r2SCAN+rVV10//rev-vdW-DF2 run on Al3Ta(110)-Al surface carrying an atomic F adlayer, surface cell area 1.4 nm² (remark: not checked against measurements; the surface itself rearranges; lies above a mixture of thinner and denser layers in rev-vdW-DF2; may be far too high, as forms that rebuild the surface were set aside) finished: mean formation energy per adsorbate (12.9 per nm², against F2(g)) = -4.55 eV
r2SCAN+rVV10//rev-vdW-DF2 run on SiCl2_ad → SiCl_ad + Cl_ad on the (010) facet of ScSi terminated by both Sc and Si (axis lengths c < a < b) (remark: not checked against measurements; the program warned about an electronic state; a bond is so stretched that an adsorbate may be little more than its pieces) finished: reaction energy (each species adsorbed separately) = -1.32 eV
r2SCAN+rVV10 run on hydroxylated α-cristobalite SiO2(101) with 4.9 single silanols per nm², reaction O-SiMe3* + SiCl4 → O-SiCl3* + SiMe3Cl (inhibitor's displacement; following O-H* + SiMe3(NMe2) → O-SiMe3* + HNMe2; the grafted Si is bonded to one O of the surface), 1.63 nm² surface cell finished: Bader charge of the reacting O atom at the transition state = -1.66 e, Bader charge of the reacting Cl atom at the transition state = -0.74 e
DFT-r2SCAN run on Ge replacing Ga, with added H, close to the interface of the a-SiO2/a-InGaZnO4 heterostructure, model no. 2, 4.1 Å deep in a-InGaZnO4, measured from interface 1 (remark: one site in one model; not checked against measurements) finished: binding energy (positive if bound) relative to a free H atom (Fermi level at the VBM of amorphous InGaZnO4) = 4.19 eV, binding energy (positive if bound) relative to a free H atom (Fermi level at mid-gap of amorphous InGaZnO4) = 3.43 eV, binding energy (positive if bound) relative to a free H atom (Fermi level at the CBM of amorphous InGaZnO4) = 2.68 eV